DFT results

MgSnSb$_{2}$ (R3m, rhombohedral), Cu-for-Mg substitution ($\mathrm{Cu_{Mg}}$), 14.3% Cu doping by DFT-r2SCAN -> density of states N(E) averaged over approximately E$_{F}$ ± 0.4 eV 0.229 states/eV per atom
PtPdGeSi (Pm, monoclinic) by DFT-PBEsol -> density of states N(E) averaged over approximately E$_{F}$ ± 0.4 eV 0.278 states/eV per atom
Zr2SiGe (Pmn21) by AM05 -> density of states N(E) averaged over approximately E$_{F}$ ± 0.4 eV 0.302 states/eV per atom
2H-TaS$_{2}$, neutral Ta vacancy ($\mathrm{V_{Ta}}$), simulation box of 24 atoms by DFT-PBE (remark: doubtful) -> density of states N(E) averaged over approximately E$_{F}$ ± 0.4 eV 0.587 states/eV per atom
TaTi$_{3}$Si$_{4}$ (Pmmm, orthorhombic), As-for-Si substitution ($\mathrm{As_{Si}}$) (site 2 of 2), 25% As doping by LAK -> density of states N(E) averaged over approximately E$_{F}$ ± 0.4 eV 0.481 states/eV per atom
Ti3CoNi4Si4 (Pm), neutral Ni vacancy (site 4 of 4), 24-atom cell by DFT (LDA) -> density of states N(E) averaged over approximately E$_{F}$ ± 0.4 eV 0.782 states/eV per atom
LaAl2Ge2 (P-3m1), In substituting for Ge, 1 in 12 by DFT-PBEsol -> density of states N(E) averaged over approximately E$_{F}$ ± 0.4 eV 0.350 states/eV per atom
MoPI (P63mc), S substituting for I, 1 in 8 by DFT (LDA) -> density of states N(E) averaged over approximately E$_{F}$ ± 0.4 eV 0.295 states/eV per atom